Computed values

crystal & symmetry & theory & result \\
\hline
RuCa$_2$Ge$_2$ & C2/m & r2SCAN & resistivity–mean free path product along the worst axis 40.0 ×10⁻¹⁶ Ω m² \\
Li3Mn2NpS6 & C2/m & r2SCAN & Mn–S nearest-neighbor distance 2.50 Å; Li–S nearest-neighbor distance 2.56 Å; Np–S nearest-neighbor distance 2.66 Å \\
TiCr$_2$O$_8$ & C2/c & r²SCAN+rVV10 & modulus of rigidity 11.3 GPa; E-modulus 27.7 GPa; Poisson's ratio σ 0.22; mass per unit volume 3.08 g/cc; incompressibility K 12.1 GPa; universal elastic anisotropy (A$_U$) 4.2 \\
Ca$_6$Ba & C2/m & r2SCAN & logarithmic volume derivative of the magnetic moment 1.98; incompressibility K 15.0 GPa \\
MnCuAc$_2$O$_6$ & C2/m & r²SCAN+U & ΔH$_f$ -2.72 eV/atom \\
Sn$_3$AlPt$_4$La$_2$ & P$\bar{4}$m2 & r2SCAN & resistivity–mean free path product along the worst axis 40.3 ×10⁻¹⁶ Ω m² \\
Ga$_9$Fe$_2$Sr & P6/mmm & r2SCAN & color coordinate L* 83; CIE a* -2; b* value 2; CIELAB chroma 3 \\
La$_5$CO$_4$ & Immm & r2SCAN & mean atoms-in-molecules (AIM) basin volume for La 20.9 Å3; mean atoms-in-molecules (AIM) basin volume for C 18.3 Å3; mean atoms-in-molecules (AIM) basin volume for O 13.9 Å3 \\
Y4U2O11 & C2 & r²SCAN+U & E_above_hull 46 meV atom⁻¹; mass per unit volume 7.22 g/cc \\
Au$_3$AgCa$_4$ & I4/mmm & r2SCAN & volume per atom 23.7 A^3/atom \\
Mg$_3$Ca$_4$Sr$_2$Ba$_3$Si$_6$O$_{24}$ & P3 & HSE06 & computed band gap including spin-orbit coupling 6.80 eV \\
Rh$_4$SrAs$_3$ & P4/mmm & r2SCAN & reflectance at 450 nm 50 %; reflectance at 550 nm 51 %; reflectance at 633 nm 55 %; reflectance at 650 nm 55 % \\
GaIr$_4$La$_2$As$_3$ & P$\bar{4}$m2 & r2SCAN & average interband dielectric loss factor ε″ over the 800–2500 nm band 24 \\
CrMgON & P4/mmm & r2SCAN & second-order elastic constant C$_{11}$ 350 GPa; second-order elastic constant C$_{12}$ 131 GPa; second-order elastic constant C$_{13}$ 85.0 GPa; second-order elastic constant C$_{33}$ 538 GPa; second-order elastic constant C$_{44}$ 167 GPa; second-order elastic constant C$_{66}$ 147 GPa \\
ScTlK$_2$Br$_6$ & R3 & r²SCAN+rVV10 & Br 4p electron count per atom (filled states) 5.5; DOS-weighted average of E − E$_{VBM}$ over occupied Br 4p states -1.59 eV \\
Nb$_2$TaSe$_2$S$_4$ & P3m1 & HSE06 & magnitude of the largest Nb magnetic moment within atomic spheres 0.52 Bohr magnetons; magnitude of the largest Ta magnetic moment within atomic spheres 0.45 Bohr magnetons \\